We ran PBE on Sr2MgWO6 in I4/m (at 10 GPa) and found that its volume per atom is 11.9 Å³/atom.
We ran PBEsol on TiAlO3 in No. 161 (uniaxial strain ε = +1% along [1-100]) and found that its mean lateral strain ε_lat is -0.338 %.
When normal spinel magnesium indium oxide is calculated with PET-OMat-S (machine-learned potential) (remark: without LO-TO splitting), the highest-frequency Γ mode without LO–TO splitting is 561 cm^-1.
We ran PBE+D3 on Ba2CaAs2 in No. 36 and found that its conduction-band effective mass is 0.37 m_e.
When AlBAs2 in I212121 (-3% uniaxial strain along [001]) is calculated with r2SCAN, the distance from As to its farthest first-shell neighbor is 2.134 Å and the mean lateral strain ε_lat is 0.855 %.
When Sc3Al2InN6 in No. 157 is calculated with PBEsol, the crystallographic density Dx is 4.146 g/cm^3, the mean distance to the closest neighbouring atom is 1.978 Å, the unit cell dimension a is 5.897 Å, the c-axis lattice parameter is 5.156 Å and the average of the 4 shortest interatomic distances from the Sc site is 2.067 Å.
We ran LDA on NaLiTa2O6 in No. 25 and found that its volume per atom is 12.1 Å³/atom.
We ran r2SCAN on Si4C3Ge in No. 156 and found that its N(E) within ~0.2 eV of EF is 0.192 states/eV per atom.